According to r2SCAN meta-GGA, Pa$_{8}$Ni$_{6}$In [R-3, No. 148] has a Young's modulus of 88 GPa.
According to r²SCAN+rVV10, K$_{2}$Ti$_{6}$O$_{12}$S [C2/m, No. 12] has a Young's modulus of 85 GPa.
At the r2SCAN meta-GGA level, NaBC$_{5}$ [Pm, No. 6] shows a Young's modulus of 193 GPa.
According to r2SCAN meta-GGA, V$_{2}$CrB$_{6}$ [P6/mmm, No. 191] has a Young's modulus of 549 GPa.
According to r2SCAN meta-GGA, LaBiSb$_{4}$ [P2$_{1}$/m, No. 11] has a Young's modulus of 50 GPa.
According to r2SCAN meta-GGA, cubic Heusler LuPt$_{2}$In has a Young's modulus of 84 GPa.
At the r2SCAN meta-GGA level, GdFeB$_{4}$ [Cmmm, No. 65] shows a Young's modulus of 415 GPa.
At the r2SCAN meta-GGA level, Ir3Si [I4/mcm] shows a Young's modulus of 326 GPa.
According to r2SCAN meta-GGA, NaNiTiO$_{4}$ [P2$_{1}$/m, No. 11] has a Young's modulus of 97 GPa.
According to r²SCAN+U, CeLuPaO6 [Cmcm] has a Young's modulus of 229 GPa.
At the r²SCAN+rVV10 level, TlPrHgTe$_{3}$ [R3m, No. 160] shows a Young's modulus of 32 GPa.
At the r²SCAN+rVV10 level, K$_{2}$PtBi$_{2}$ [Cmcm, No. 63] shows a Young's modulus of 25 GPa.
At the r²SCAN+rVV10 level, NaIn5Se4S4 [F-43m] shows a Young's modulus of 39 GPa.
According to r2SCAN meta-GGA, FeBeSi [P4/nmm, No. 129] has a Young's modulus of 365 GPa.